- Ti<sub>3</sub>NiZn<sub>2</sub> (space group P4mm), (102)-oriented surface, non-spin-polarized: r²SCAN+rVV10 surface energy 2.41 J/m²
- Sc2MgO (space group R-3m), (10-17) surface: r²SCAN+rVV10 surface energy 1.34 J/m²
- Sc<sub>4</sub>CoGe<sub>8</sub> (space group Pmm2), (112)-oriented surface, non-spin-polarized: GGA-PBEsol surface energy 1.20 J/m²
- Y<sub>4</sub>GaSe<sub>3</sub> (space group Pm-3m), (100)-oriented surface: r²SCAN surface energy 0.69 J/m²
- MgBeTe<sub>2</sub> (space group I-42d), (102)-oriented surface: r²SCAN surface energy 0.37 J/m²
- HfZr3O8 (space group P-1), (102) surface: r²SCAN surface energy 1.48 J/m²
- BaYPd<sub>8</sub>B<sub>2</sub> (space group P6/mmm), (0001)-oriented surface: r²SCAN surface energy 1.14 J/m²
- Cu2InBS4 (space group I-42m), (103) surface: r²SCAN surface energy 0.53 J/m²